First-principles data

La3YCo4 [Imm2] by r2SCAN => density of states within about 0.4 eV of the Fermi level 0.600 states/eV per atom, spin polarisation near the Fermi level 9.56 %, highest zone-centre vibration of the computed cell 311.1 cm⁻¹, largest spin moment on one atom 1.267 μB, energy of mixing from LaCo and YCo in the P63/mmc structure 3.835 meV/atom
intermetallic Ta2Nb4Mo3W3 [#139] by r2SCAN+SOC => density of states within about 0.4 eV of the Fermi level 0.723 states/eV per atom, energy of mixing from TaNb2Mo3 and TaNb2W3 in the P4/mmm structure 1.786 meV/atom
intermetallic Ca2PdZn2 [#12] by LDA => density of states within about 0.4 eV of the Fermi level 0.531 states/eV per atom
cobalt vanadium silicide Co2VSi3 [#115] by AM05 => density of states within about 0.4 eV of the Fermi level 0.456 states/eV per atom
intermetallic Ta4V3 [#191] by TPSS => density of states within about 0.4 eV of the Fermi level 1.039 states/eV per atom
intermetallic V2FeNi9 [#71] by PBEsol => density of states within about 0.4 eV of the Fermi level 0.995 states/eV per atom, spin polarisation near the Fermi level -9.08 %, shear modulus (Hill average) 108.1 GPa, Young's modulus (Hill average) 281.0 GPa, highest zone-centre vibration of the computed cell 279.2 cm⁻¹, largest spin moment on one atom 2.731 μB
niobium molybdenum selenide NbMo3Se8 [#187] by GFN1-xTB (tight binding) (remark: doubtful: it relaxed to a cell whose proportions differ from the given one's by over 8%) => density of states within about 0.4 eV of the Fermi level 0.299 states/eV per atom
HgB2Si8N8 [#164] by r2SCAN+D3(BJ) => density of states within about 0.4 eV of the Fermi level 0.426 states/eV per atom, highest zone-centre vibration of the computed cell 1219 cm⁻¹